HSE06-D3(BJ)//r2SCAN+rVV10 gives the reaction O-Co(C5H5)* + MeOH → O-Co(OMe)* + CpH (co-reactant's ligand exchange; following O-H* + CoCp2 → O-Co(C5H5)* + CpH; the grafted Co is bonded to one O and one OH of the surface) on α-cristobalite SiO2(101) with 4.9 single silanols per nm² (1.63 nm² cell) (remark: r2SCAN+rVV10 missed its lab check on barriers; a spin crossing wasn't calculated; the reference surface isn't in its lowest form; the reference surface relaxed to a lower form) a ΔETS with reactants at infinite separation as reference of 0.13 eV and an Eb,rev referenced to the adsorbed products of 0.54 eV.